1. trigonal PoBiBr in P3m1, two-dimensional (2D) nanosheet, 2 layers: HSE06+D3(BJ) computed smallest direct gap 0.910 eV